monoclinic KRbCs2Cl4 (#10); DFT (PBEsol) (remark: doubtful); direction-averaged hole mass mh (harmonic mean) 1.841 m₀
cubic AlCaF6 (#225); DFT (r2SCAN); average DOS within approximately ±0.2 eV of the Fermi level 1.404 states/eV per atom
In2GaBSb4 (Pmm2); DFT (PBEsol); formation energy per atom 0.2 eV atom⁻¹
tetragonal SnNbZr (#139); MACE-MPA-0 (machine-learned potential); C44 55.18 GPa; νH 0.331
monoclinic Rb4HCl2Br (#10), -1% uniaxial strain along [100]; GW (G0W0@HSE06); calculated lowest direct bandgap 6.536 eV
Sn2S3Se (Ima2), -3% biaxial strain in the (001) plane; DFT (PBEsol) (remark: without LO-TO splitting); highest Γ-point phonon frequency 316 cm⁻¹
cubic Ag3CrS4 (#215); hybrid DFT (HSE06); average DOS within approximately ±0.2 eV of the Fermi level 0.518 states/eV per atom; near-EF spin polarization 14.66 %; maximum local spin moment 2.131 Bohr magnetons
rhombohedral GaAl3P2Bi2 (#160), +0.75% biaxial strain in the (0001) plane; HSE03; total energy per atom referenced to zero strain 1.131 meV/atom; average of the two in-plane principal stresses (tension taken as positive) 0.948 GPa
costibite (CoSbS); DFT (r2SCAN); formation energy per atom -0.4 eV atom⁻¹
A15 IrTi3 (#223), +3.6% biaxial strain in the (001) plane; DFT (r2SCAN); volumetric mass density 8.798 g/cm³; nearest-neighbor distance averaged over all atoms 2.554 Å; minimum first-shell distance around Ir 2.700 Å; distance from Ir to its farthest first-shell neighbor 2.890 Å; strain perpendicular to the (001) plane -5.252 %
monoclinic TiHfS4 (#10); vdW-DF; atomic volume 23 Å³/atom
tetragonal Al5IrTi (#123); SCAN; formation energy per atom -0.6 eV atom⁻¹
CaAl2O4 (Fd-3m); DFT (r2SCAN); me* 0.38 m₀
tetragonal HgPt4Cd3 (#139); hybrid DFT (HSE06) (remark: without LO-TO splitting); highest Γ-point phonon frequency 170 cm⁻¹
tetragonal Pd2Ti (#139); DFT (LDA); atomic volume 14 Å³/atom
tetragonal InGeS (#129); hybrid DFT (HSE06); formation energy per atom 0.0 eV atom⁻¹